DFT results

Task: estimate the HSE06@PBE result for the (001) surface plane of ReNaO4 [No. 88] (8.7 Å slab).
Answer: ionization potential (IP) 9.27 eV

Q: What does hybrid DFT (HSE06) give for neutral Ca on the Y site in PtYCa2Sr [No. 123] (30-atom cell, μi = μi(pure element)) (remark: doubtful: it includes the strain energy of another functional's geometry)?
A: The formation enthalpy is 0.07 eV.

Task: estimate the DFT (PBEsol) result for a neutral Mo vacancy in Ta2MoRh9 [P4/mmm] (48-atom cell).
Answer: density of states within about 0.4 eV of the Fermi energy 0.684 states/eV per atom

Task: estimate the DFT (r2SCAN) result for Sc2PBi [R3m].
Answer: cell volume per atom 22.6 Å³ per atom

Task: estimate the vdW-DF result for a Bi-on-Te substitution (site 1 of 2) in ordered PtS0.75Se0.75Te0.5 [No. 1] (sublattice concentration 1/4).
Answer: density of states within about 0.4 eV of the Fermi energy 0.347 states/eV per atom

Task: estimate the DFT (PBEsol) result for the (10-11) surface plane of Mo2W2Nb3 [No. 166] (3.8 Å slab).
Answer: E_vac − EF 4.15 eV

Q: What does hybrid DFT (HSE06) give for the (11-20) surface of LiMnIrO6 [P312] (10.0 Å film)?
A: The magnetic moment per atom is 0.44 μB per atom.

Task: estimate the hybrid DFT (HSE06) result for a neutral Rh vacancy defect (5-fold site) in Sn2Rh2Sr [No. 129] (supercell of 30 atoms).
Answer: density of states within about 0.4 eV of the Fermi energy 0.421 states/eV per atom

Task: estimate the DFT (r2SCAN) result for the (100) surface plane of WCuSr2O6 [No. 87] (10.7 Å slab).
Answer: E_vac − E_CBM 5.12 eV

Q: What does DFT (r2SCAN) give for Ti4SiC2As [No. 187]?
A: The lattice parameter along the a axis is 3.134 Å and the lattice parameter c is 12.34 Å.

Task: estimate the DFT-LDA result for a (110) film of Zr3Te (about 10 Å thick, with Se for the outermost Te).
Answer: density of states within about 0.2 eV of the Fermi energy 1.219 states/eV per atom

Q: What does SCAN+rVV10 give for a Pb-on-In substitution in ordered In0.5Ga0.5As0.5Sb0.5 [No. 156] (sublattice concentration 1/9) (remark: doubtful: it includes the strain energy of another functional's geometry)?
A: The substitutional energy is 1.12 eV.

Q: What does PET-MAD-S 1.6 (machine-learned potential) give for a neutral Al vacancy defect in Al4Pd4Ca3 [No. 121] (33-atom cell, μi = μi(pure element))?
A: The formation enthalpy is 1.52 eV.

Q: What does DFT (r2SCAN) give for the (001) surface plane of Rh2Ta [No. 62] (4.1 Å slab)?
A: The calculated energy band gap is 0.00 eV.

Q: What does hybrid DFT (HSE06) give for a Pd-on-Pt substitution in Pt3Rh [No. 221] (16.7% Pd doping)?
A: The density of states within about 0.4 eV of the Fermi energy is 1.165 states/eV per atom.

Q: What does HSE06@PBE give for an atomically thin sheet of GeSb2SeTe3 [No. 6] (1 monolayer) (remark: doubtful)?
A: The ionization potential (IP) is 5.48 eV.

Task: estimate the hybrid DFT (HSE06) result for the (11-20) surface of Nb3WCN3 [P3m1] (5.9 Å film).
Answer: E_vac − EF 4.20 eV

Q: What does DFT (PBEsol) give for In4Ir5Fe [No. 123]?
A: The elastic stiffness constant C13 is 190.8 GPa, the elastic stiffness constant C33 is 253.4 GPa, the elastic stiffness constant C44 is 93.31 GPa, the maximum local spin moment is 3.084 μ_B, the isotropic Poisson ratio (VRH) is 0.349 and the polycrystalline longitudinal sound velocity is 4.408 km/s.

Task: estimate the SG4 result for Bi substituting for Sn (next to 3 S and 3 Se) in NbSn4S8Se2 [P-3m1] (1 in 16) (remark: doubtful: it includes the strain energy of another functional's geometry).
Answer: substitutional energy 1.30 eV

Q: What does r²SCAN+rVV10 give for Bi substituting for Pd in B2 PdAl [Pm-3m] (1 in 16) (remark: doubtful)?
A: The substitutional energy is 4.37 eV.

Task: estimate the DFT (PBEsol) result for Sb substituting for Se (site 1 of 6) in a sheet of WMo4S4Se6 (1 in 12) (remark: doubtful).
Answer: E_vac − EF 5.51 eV

Task: estimate the MS0 result for the (010) surface plane of ordered Cd0.8Zn0.2Se0.2Te0.8 [No. 8] (8.9 Å slab).
Answer: ionization potential (IP) 5.49 eV

Q: What does PET-MAD-S 1.6 (machine-learned potential) give for the (100) surface plane of Pd2Pt2Sr2P3 [No. 119] (4.2 Å slab)?
A: The E_surf is 1.17 J/m2.

Task: estimate the DFT (r2SCAN) result for the (010) surface plane of Zn2CdTe3 [No. 44] (13.2 Å slab).
Answer: E_surf 0.30 J/m2

Task: estimate the DFT (PBEsol) result for V substituting for La in LaCuO3 [R-3c] (1 in 8) (remark: doubtful: the result may have an error that comes from the set-up or the analysis).
Answer: average distance from the impurity site to the 9 nearest atoms 2.273 Å

Task: estimate the DFT (r2SCAN) result for a Cl-on-I substitution (5-fold site) in LaCs3I6 [No. 84] (sublattice concentration 1/24).
Answer: substitutional energy -0.83 eV

Q: What does r²SCAN+rVV10 give for the (010) surface of PdNiSn4 [P21/c] (10.4 Å film) (remark: doubtful: it includes the strain energy of another functional's geometry)?
A: The E_surf is 0.91 J/m2.

Q: What does hybrid DFT (HSE06) give for Heusler AlCo2Ta?
A: The calculated energy band gap is 0.00 eV.

Q: What does DFT (PBEsol) give for YBiO3 [No. 33]?
A: The cell volume per atom is 15.1 Å³ per atom.

Task: estimate the vdW-DF2 result for Si6CGe5 [Pm].
Answer: density of states within about 0.4 eV of the Fermi energy 0.067 states/eV per atom

Task: estimate the DFT (r2SCAN) result for ordered Hf0.5Ti0.5NbGe [No. 42].
Answer: lattice parameter c 14.56 Å, ρ 8.763 g cm⁻³, mean nearest-neighbour distance 2.689 Å and avg. distance from Hf to its 5 NNs 2.734 Å

Task: estimate the DFT (PBEsol) result for ordered AgCl0.5Br0.5 [No. 122].
Answer: bulk modulus 38 GPa